Simulation summary

Ba3ScZr2O9 in P-3m1 by PBEsol → a-axis lattice constant 5.900 angstrom, c-axis length 7.233 angstrom